## GdCrB4 (space group Pbam)
r2SCAN results
K0: 199 GPa

## LuPtSi (space group Pnma)
r2SCAN results
volume per atom: 18 Å³/atom

## MgMo2O4 (space group Fd-3m)
harmonic phonons (r²SCAN+U, with PBEsol+U's Born charges) results
r2SCAN+U frequency of the lowest zone-center optical mode (imaginary reported as negative): 128 cm^-1
highest Γ-point phonon frequency without LO-TO splitting (r2SCAN+U): 617 cm^-1
minimum phonon frequency over cell-doubling q-points calculated with r2SCAN+U (negative values indicate imaginary modes): 83 cm^-1
frequency of the most unstable phonon mode from r²SCAN+U (negative, or 0 if all modes are stable): 0 cm^-1
upper limit of the r²SCAN+U phonon spectrum: 657 cm^-1
r²SCAN+U mean phonon frequency ⟨ω⟩: 370 cm^-1

## InGeTe (space group R-3m)
r²SCAN+rVV10 results
shear elastic modulus: 19 GPa
modulus of elasticity: 46 GPa

## Ag2InGaSe4 (space group I-4)
r2SCAN results
K0: 54 GPa

## LaWN3 (space group R3c), temperature: 300, grain: 20
PBEsol results
lattice thermal conductivity κl parallel to c at T = 300 K from Boltzmann transport calculations with the PBEsol functional: 6.31 W/mK

## Sc5Pt4Hg (space group P4/mmm)
r2SCAN results
volumetric mass density: 10.86 g/cc
ΔE vs. competing phases: 12 meV atom⁻¹
cohesive energy: 5.48 eV atom⁻¹
total DOS at the Fermi energy: 0.59 per eV per atom

## Ge3P4 (space group P-43m)
r²SCANh results
remark: without LO-TO splitting
maximum zone-center phonon frequency (no LO-TO splitting): 381 cm^-1

## Rh2ZnH2 (space group I4/mmm)
r2SCAN results
volume per atom: 9 Å³/atom

## SrRh2As2 (space group I4/mmm), (001) surface
r2SCAN results
WF: 1.6 eV

## SrTiV3O10 (space group P-1), double counting: following, bands: r2scan, kelvin: 600, wavelength: 633
r²SCAN+DMFT at 600 K with no U on the anions results
DMFT reflectance at 633 nm: 13 %
optical absorption coefficient α at λ = 633 nm (DMFT): 2.3 per μm
photon energy at α = 5 × 10⁴ cm⁻¹ for an insulator in DMFT: 1.3 eV
DMFT solar absorptance of an insulating film 200 nm thick: 39 %

## Ti3C2As (space group P63/mmc), (10-10) facet
r2SCAN results
WF: 4.4 eV

## Ce2O2(CN2) (space group P-3m1)
r2SCAN results
magnetic moment: 0.0 μB/atom

## zircon-type HoAsO4
r2SCAN results
shear elastic modulus: 64 GPa
modulus of elasticity: 168 GPa

## Ca2GeSe2S2 (space group Ama2)
r²SCAN+rVV10 results
volumetric mass density: 3.69 g/cc
ΔE vs. competing phases: 30 meV atom⁻¹
cohesive energy: 4.37 eV atom⁻¹

## CdI2-type TiTe2
G0W0 from r²SCAN results
hot-electron lifetime at 2 eV (G0W0): 3.1 fs
mean free path for inelastic scattering of 2 eV electrons at the G0W0 level: 0.8 nm
mean free path for inelastic scattering of 5 eV electrons at the G0W0 level: 1.73 nm
G0W0 hole lifetime at 2 eV: 7.0 fs
hole IMFP at 2 eV (G0W0): 3.0 nm